Simulation summary

TaF5/Ge(100) adsorption system, bare p(2×2) substrate with buckled dimers, molecular adsorption, coverage 0.78 nm⁻² by HSE06-D3//r²SCAN+rVV10 (remark: the same calculation in r2SCAN+rVV10 missed its lab check; counts from the monomer, though the vapour can be largely dimers) → adsorption energy (negative if bound) -1.11 eV
HBr on Cl-terminated Si0.5Ge0.5(100)-(2×1), with one Cl per dimer atom, molecular adsorption, coverage 0.82 nm⁻² by r²SCAN+rVV10 (remark: not checked against measurements; one random arrangement of the alloy) → adsorption energy (negative if bound) -0.17 eV
atomic Cl adsorbed on fluorinated monoclinic HfO2(001), with 7.6 bridging F per nm², coverage 0.95 per nm² by HSE06-D3//r²SCAN+rVV10 (remark: not checked against measurements; one of several forms of this termination; the surface is metastable, as it has a lower form) → adsorption energy (negative if bound) -1.01 eV, adsorption energy (against half a free Cl2 molecule) 0.30 eV
atomic F adsorbed on Ni-terminated δ-Ni2Si(100) (axes b < a < c) by rev-vdW-DF2 (remark: this method missed its lab check) → adsorption energy (negative if bound) -4.71 eV, formation energy (against HF(g) and H2(g)) -0.82 eV
cyclo-CH(CH3)CH2CH2CH2CH2_ads at the Rh(111) surface by optB88-vdW//rev-vdW-DF2 (remark: the same calculation in rev-vdW-DF2 missed its lab check) → adsorption energy (negative if bound) -0.88 eV, formation energy (against CH4(g) and H2(g)) 3.15 eV
1,2,4-triazole adsorbed on β-Si3N4(0001) with 6.0 NH2 and 6.0 NH per nm², coverage 0.67 per nm², intact by rev-vdW-DF2//r²SCAN+rVV10 (remark: not checked against measurements) → adsorption energy (negative if bound) -0.63 eV
CH2 on a (2×2)-O overlayer at hcp hollows on Ru(0001), θ_O = 1/4 ML, molecular adsorption, coverage 0.99 nm⁻² by rev-vdW-DF2 (remark: not checked against measurements) → adsorption energy (negative if bound) -4.44 eV
AlMe2Cl adsorbed on bare α-MoO3(010), molecular adsorption, coverage 0.77 nm⁻² by rev-vdW-DF2//r²SCAN+rVV10 (remark: not checked against measurements; the gap nearly closes, so it's sensitive to the cell and method; counts from the monomer, though the vapour can be largely dimers; at best metastable, as a reacted form is lower in r2SCAN+rVV10) → adsorption energy (negative if bound) -0.78 eV
ZrCl4 adsorbed on the hydroxylated (110) surface of rutile SnO2 carrying 4.7 terminal and 4.7 bridging OH per nm², molecular adsorption, coverage 0.78 nm⁻² by rev-vdW-DF2//r²SCAN+rVV10 (remark: not checked against measurements; depends on the slab's thickness) → adsorption energy (negative if bound) -1.38 eV
AlCl3 adsorbed on TiN(111) with F occupying all sites of the next N layer, molecular adsorption, coverage 1.08 nm⁻² by rev-vdW-DF2 (remark: not checked against measurements; an idealized termination; counts from the monomer, though the vapour can be largely dimers; at best metastable, as a reacted form is lower in r2SCAN+rVV10) → adsorption energy (negative if bound) -0.57 eV
MoO2I2 on H/Mo(110) at an H precoverage of 10.7 atoms/nm², slab area 1.12 × 10⁻¹⁴ cm² per cell by rev-vdW-DF2 (remark: this method missed its lab check on clean surfaces; it may split as it lands) → adsorption energy (negative if bound) -4.54 eV, change in adsorption energy from the clean surface (positive if weaker) 1.74 eV
adsorbed SiH3Cl on a fluorinated α-Al2O3 (0001) surface carrying 15.3 bridging F atoms per nm², molecular adsorption, coverage 0.73 nm⁻² by rev-vdW-DF2//r²SCAN+rVV10 (remark: not checked against measurements) → adsorption energy (negative if bound) -0.21 eV
SF6 on the pristine bixbyite Y2O3 (111) surface, molecular adsorption, coverage 0.52 nm⁻² by r²SCAN+rVV10 (remark: not checked against measurements; at best metastable, as a reacted form is lower in r2SCAN+rVV10) → adsorption energy (negative if bound) -0.49 eV
CH3NH2/MoSi2(110) (tetragonal phase, Mo/Si-terminated) by optB88-vdW//rev-vdW-DF2 (remark: the same calculation in rev-vdW-DF2 missed its lab check) → adsorption energy (negative if bound) -1.38 eV, formation energy (against CH4(g), NH3(g) and H2(g)) -0.35 eV
MeOH adsorbed on Si(111), with one Cl on each top Si atom, coverage 0.87 per nm², intact by HSE06-D3//r²SCAN+rVV10 (remark: not checked against measurements) → adsorption energy (negative if bound) -0.20 eV
BMe3 adsorbed on hydroxylated monoclinic ZrO2(-111), with 4.5 bridging OH per nm², molecular adsorption, coverage 0.75 nm⁻² by rev-vdW-DF2//r²SCAN+rVV10 (remark: not checked against measurements; a bond of the surface opens) → adsorption energy (negative if bound) -0.81 eV
adsorbed C2H4 on bare W(110), molecular adsorption, coverage 0.88 nm⁻² by RPBE (remark: the same calculation in r2SCAN+rVV10 missed its lab check) → adsorption energy (negative if bound) -1.09 eV
C2H6(ads) on dehydrated amorphous SiO2, 1.4 free OH per 100 Å², strained Si exposed, molecular adsorption, coverage 0.69 nm⁻² by rev-vdW-DF2//r²SCAN+rVV10 (remark: the same calculation in r2SCAN+rVV10 missed its lab check; one small patch, and a learned potential made the glass; the surface is metastable, as it has a lower form) → adsorption energy (negative if bound) -0.29 eV
VCp2 adsorbed on bare Cu(111), molecular adsorption, coverage 1.14 nm⁻² by rev-vdW-DF2 (remark: the same calculation in r2SCAN+rVV10 missed its lab check) → adsorption energy (negative if bound) -0.61 eV
Hf(MeCp)2Me(OMe) adsorbed on bare Cu2O(111), molecular adsorption, coverage 0.81 nm⁻² by HSE06-D3//r²SCAN+rVV10 (remark: not checked against measurements; at best metastable, as a reacted form is lower in r2SCAN+rVV10) → adsorption energy (negative if bound) -2.52 eV
AlMe3 adsorbed on hydroxylated wurtzite ZnO(10-10), with 3.0 terminal OH, 3.0 bridging OH and 3.0 H2O per nm², molecular adsorption, coverage 0.75 nm⁻² by RPBE-D3//r²SCAN+rVV10 (remark: not checked against measurements; counts from the monomer, though the vapour can be largely dimers; a bond of the surface opens) → adsorption energy (negative if bound) -1.47 eV
aniline adsorbed on bare anatase TiO2(101), molecular adsorption, coverage 0.86 nm⁻² by RPBE-D3//r²SCAN+rVV10 → adsorption energy (negative if bound) -1.33 eV
Ti(NMe2)4 adsorbed on bare NiAl(110), molecular adsorption, coverage 1.08 nm⁻² by r²SCAN+rVV10 (remark: this method missed its lab check) → adsorption energy (negative if bound) -1.77 eV
HfCl4 adsorbed on AlN(10-10), with one NH2 on each top Al and one H on each top N, coverage 1.08 per nm², intact by rev-vdW-DF2//r²SCAN+rVV10 (remark: not checked against measurements) → adsorption energy (negative if bound) -1.87 eV